Calculated properties

bilayer of BiTeCl (Cl-Bi-Te from the bottom) on BiTeCl (Te-Bi-Cl from the bottom) sliding from AbC AcB to AbC BaC stacking, stacking order: bottom → top, anions: uppercase by optB86b-vdW (remark: the same calculation in r2SCAN+rVV10 missed its lab check; sensitive to the choice of valence shells) → width of a shear domain wall (Frenkel-Kontorova model) 2.57 nm
bilayer of GaSe-type GaInS2 (S-Ga-In-S from the bottom) on GaSe-type GaInS2 (S-In-Ga-S from the bottom) sliding from AbbA BccB to AbbA CaaC stacking, stacking order: bottom → top, anions: uppercase by r2SCAN+rVV10 (remark: this method missed its lab check) → width of a shear domain wall (Frenkel-Kontorova model) 3.73 nm
antiparallel CaI2 bilayer undergoing an interlayer translation from the AbC AcB to the AbC BaC registry, stacking order: bottom → top, anions: uppercase by rev-vdW-DF2 (remark: the same calculation in r2SCAN+rVV10 missed its lab check; sensitive to the choice of valence shells) → width of a shear domain wall (Frenkel-Kontorova model) 2.91 nm
an antiparallel bilayer of Bi2Te3 sliding from AbCaB CbAcB to AbCaB AcBaC stacking, sites lettered from the bottom, anions in capitals by rev-vdW-DF2 (remark: the same calculation in r2SCAN+rVV10 missed its lab check; sensitive to the choice of valence shells) → width of a shear domain wall (Frenkel-Kontorova model) 3.07 nm
bilayer MoSSe along the AbA BcB → AbA CaC sliding path (bottom layer S-Mo-Se, top layer Se-Mo-S, read upward), at 4 GPa vertical pressure, sites listed from the bottom up, capitals for anions by LDA (remark: the same calculation in r2SCAN+rVV10 missed its lab check) → width of a shear domain wall (Frenkel-Kontorova model) 2.32 nm
bilayer WSSe along the AbA BcB → AbA CaC sliding path (bottom layer Se-W-S, top layer S-W-Se, read upward), anion sites in capitals, lowest plane first, at a biaxial strain of -4% by optB86b-vdW (remark: the same calculation in r2SCAN+rVV10 missed its lab check; sensitive to the choice of valence shells) → width of a shear domain wall (Frenkel-Kontorova model) 4.86 nm
AbbA BccB → AbbA CaaC sliding transition in GaSe-type In2SeTe bilayers with Te faces at the interface (Se-In-In-Te below, Te-In-In-Se above), stacking order: bottom → top, anions: uppercase by rev-vdW-DF2 (remark: the same calculation in r2SCAN+rVV10 missed its lab check; sensitive to the choice of valence shells) → width of a shear domain wall (Frenkel-Kontorova model) 3.29 nm